Simulation summary

In<sub>3</sub>AlAs<sub>4</sub> (No. 215), Ta incorporated on the In sublattice (TaIn), an ordered alloy / r2SCAN+rVV10 / Bader charge of the Ta atom in charge state +2: 1.59 e / Bader charge of the Ta atom in charge state +1: 1.46 e / Bader charge of the Ta atom in charge state 0: 1.29 e
zinc telluride (No. 216), Ta interstitial (Ta<sub>i</sub>) / r2SCAN+rVV10 / Bader charge of the Ta atom in charge state +2: 1.04 e / Bader charge of the Ta atom in charge state +1: 0.88 e / Bader charge of the Ta atom in charge state 0: 0.76 e / Bader charge of the Ta atom in charge state -1: 0.66 e
cubic boron arsenide, Ta incorporated on the B sublattice (TaB) / r2SCAN meta-GGA / Bader charge of the Ta atom in charge state +2: 1.47 e / Bader charge of the Ta atom in charge state +1: 1.37 e / Bader charge of the Ta atom in charge state 0: 1.27 e / Bader charge of the Ta atom in charge state -1: 1.19 e / Bader charge of the Ta atom in charge state -2: 1.13 e
YAl<sub>3</sub>N<sub>4</sub> (No. 8), Ta incorporated on the Al sublattice (TaAl), an ordered alloy, on the 2a site with 4 N neighbours at a mean 1.95 Å / r2SCAN meta-GGA / Bader charge of the Ta atom in charge state +2: 2.49 e / Bader charge of the Ta atom in charge state +1: 2.13 e / Bader charge of the Ta atom in charge state 0: 1.76 e
HZO (No. 2), Ta incorporated on the Hf sublattice (TaHf), an ordered alloy / r2SCAN meta-GGA / Bader charge of the Ta atom in charge state +1: 3.04 e / Bader charge of the Ta atom in charge state 0: 2.69 e / Bader charge of the Ta atom in charge state -1: 2.38 e
hexagonal lanthanum oxide, Ta interstitial (Ta<sub>i</sub>) / r2SCAN meta-GGA / Bader charge of the Ta atom in charge state +5: 2.96 e / Bader charge of the Ta atom in charge state +3: 2.25 e / Bader charge of the Ta atom in charge state +1: 1.75 e
cubic strontium titanate, Ta interstitial (Ta<sub>i</sub>) / r2SCAN meta-GGA / Bader charge of the Ta atom in charge state +5: 2.80 e
4H-silicon carbide (No. 186), Ta interstitial (Ta<sub>i</sub>) / r2SCAN meta-GGA / Bader charge of the Ta atom in charge state +5: 1.90 e / Bader charge of the Ta atom in charge state +4: 1.65 e / Bader charge of the Ta atom in charge state +2: 1.07 e / Bader charge of the Ta atom in charge state 0: 0.50 e / Bader charge of the Ta atom in charge state -1: 0.36 e
zinc-blende GeSi (F-43m), Ta on Si's site / r2SCAN meta-GGA (remark: this charge state isn't settled) / Bader charge of the Ta atom in charge state +1: 1.19 e
tetragonal PbTiO3 (P4mm), interstitial Ta / r2SCAN meta-GGA (remark: this charge state isn't settled) / Bader charge of the Ta atom in charge state -1: 1.54 e
CuAu-I GaAlAs<sub>2</sub>, Ta interstitial (Ta<sub>i</sub>), an ordered alloy / r2SCAN meta-GGA / Bader charge of the Ta atom in charge state +2: 0.92 e / Bader charge of the Ta atom in charge state +1: 0.82 e / Bader charge of the Ta atom in charge state 0: 0.73 e / Bader charge of the Ta atom in charge state -1: 0.43 e
monoclinic HfO2 (P21/c), interstitial Ta / r2SCAN meta-GGA (remark: this charge state isn't settled) / Bader charge of the Ta atom in charge state +3: 2.18 e
GaAl<sub>7</sub>N<sub>8</sub> (No. 8), Ta interstitial (Ta<sub>i</sub>), an ordered alloy / r2SCAN meta-GGA (remark: the guest may have taken a host atom's site) / Bader charge of the Ta atom in charge state +4: 2.12 e
zinc-blende GaP (F-43m), interstitial Ta / r2SCAN meta-GGA (remark: this charge state isn't settled) / Bader charge of the Ta atom in charge state +4: 1.50 e / Bader charge of the Ta atom in charge state +2: 1.21 e / Bader charge of the Ta atom in charge state +1: 1.07 e / Bader charge of the Ta atom in charge state 0: 0.95 e / Bader charge of the Ta atom in charge state -1: 0.82 e
molybdenite (molybdenum disulfide) (No. 194), Ta incorporated on the Mo sublattice (TaMo) / r2SCAN+rVV10 / Bader charge of the Ta atom in charge state -1: 1.82 e
diamond cubic Si (Fd-3m), interstitial Ta / r2SCAN meta-GGA (remark: may be far off, from a poor partition) / Bader charge of the Ta atom in charge state +2: 0.98 e / Bader charge of the Ta atom in charge state 0: 0.74 e / Bader charge of the Ta atom in charge state -1: 0.66 e